the reaction Mo(C2H5)I3* + H* → MoI3* + C2H6* on Mo(110) by rev-vdW-DF2 (remark: further bonds break past the saddle) -> molybdenum-carbon distance in the activated complex (bond being broken) 2.31 Å, transition-state C–H distance for the bond being formed 1.44 Å, imaginary frequency of the transition state (magnitude, rigid slab) 708 cm^-1, Q_ads^TS (Bader, net) -0.96 e, ΔZPE‡ (forward) 0.00 eV